Computed values

CuTi₆Zn [P4/mmm], Pd_Cu defect, 1 in 4 | hybrid DFT (HSE06) | density of states N(E) averaged over approximately EF ± 0.4 eV 0.912 states/eV per atom
Ir₆Nb₇ [R3̄m] | DFT (r2SCAN) | density of states N(E) averaged over approximately EF ± 0.4 eV 0.808 states/eV per atom
AlC₂Hf [P4/mmm] | HISS | density of states N(E) averaged over approximately EF ± 0.4 eV 0.439 states/eV per atom
SrPtAl6 [P4/mmm] | DFT (PBEsol) (remark: doubtful) | density of states N(E) averaged over approximately EF ± 0.4 eV 0.278 states/eV per atom
AlHf₂Nb [P4/mmm], neutral Nb_Al defect, 32-atom cell | optPBE-vdW | density of states N(E) averaged over approximately EF ± 0.4 eV 1.024 states/eV per atom
Sc₅Si₆ [P2/m], Zr_Sc defect (site 2 of 3), 1 in 20 | hybrid DFT (HSE06) | density of states N(E) averaged over approximately EF ± 0.4 eV 0.326 states/eV per atom
Mo₈P₅ [Pm], neutral V_P defect (site 3 of 5), 26-atom cell | r2SCAN+SOC | density of states N(E) averaged over approximately EF ± 0.4 eV 0.612 states/eV per atom
HfLa₃Sb₅ [P6₃/mcm], neutral Sb_Hf defect, 36-atom cell | MS0 | density of states N(E) averaged over approximately EF ± 0.4 eV 0.319 states/eV per atom
Ti2Pd2InGa [P-6m2] | mBEEF | density of states N(E) averaged over approximately EF ± 0.4 eV 0.684 states/eV per atom
Hf₃S₂Se₆Ta [P2/m] | rVV10 | density of states N(E) averaged over approximately EF ± 0.4 eV 0.315 states/eV per atom | Hill shear modulus 24.97 GPa | polycrystalline Young's modulus (Hill) 61.47 GPa | VRH Poisson's ratio 0.231
Mo₃NbTa₄ [Pmmm], neutral Ta_Nb defect, 32-atom cell | HSEsol | density of states N(E) averaged over approximately EF ± 0.4 eV 0.792 states/eV per atom
TiTaPt2Al4 [Pmm2], neutral Ta-on-Al antisite (site 2 of 4), 32-atom cell | DFT (r2SCAN) | density of states N(E) averaged over approximately EF ± 0.4 eV 0.580 states/eV per atom
K3TiNb2O9 [P-3m1], neutral Nb vacancy, 30-atom cell | DFT (r2SCAN) | density of states N(E) averaged over approximately EF ± 0.4 eV 0.356 states/eV per atom
C₃Hf₈N₄ [C2/m], Si_C defect (site 1 of 2), 1 in 6 | DFT (r2SCAN) | density of states N(E) averaged over approximately EF ± 0.4 eV 0.245 states/eV per atom
MgRh4ZnGa2 [P4/mmm] | EV93 | density of states N(E) averaged over approximately EF ± 0.4 eV 0.308 states/eV per atom
MgNZr₆ [P1̄], neutral V_Zr defect (14-fold site), 24-atom cell | hybrid DFT (HSE06) | density of states N(E) averaged over approximately EF ± 0.4 eV 0.697 states/eV per atom
N₅NbZr₄ [R3̄m] | DFT (PBEsol) | density of states N(E) averaged over approximately EF ± 0.4 eV 0.335 states/eV per atom
La2Rh4ZnGa3 [P-4m2] | HISS | density of states N(E) averaged over approximately EF ± 0.4 eV 0.357 states/eV per atom
D022 NbPd3 [I4/mmm], In substituting for Nb, 1 in 9 | DFT (PBEsol) | density of states N(E) averaged over approximately EF ± 0.4 eV 0.493 states/eV per atom
Al₅IrTi [P4/mmm], neutral Ti_Al defect (11-fold site), 28-atom cell | MS-B86bl | density of states N(E) averaged over approximately EF ± 0.4 eV 0.435 states/eV per atom
In₃Pd₂PtY₃ [P31m], neutral V_Y defect, 27-atom cell | r2SCAN+SOC | density of states N(E) averaged over approximately EF ± 0.4 eV 0.607 states/eV per atom
Pd₇Ta [C2/m] | r2SCAN+D3(BJ)-ATM+SOC | density of states N(E) averaged over approximately EF ± 0.4 eV 0.541 states/eV per atom
ε-Ti2N [P42/mnm], C substituting for N, 1 in 8 | DFT (PBEsol) | density of states N(E) averaged over approximately EF ± 0.4 eV 0.516 states/eV per atom
BeP₂Sr₂ [Cmc2₁], neutral P_Be defect, 30-atom cell | DFT (PBEsol) | density of states N(E) averaged over approximately EF ± 0.4 eV 0.146 states/eV per atom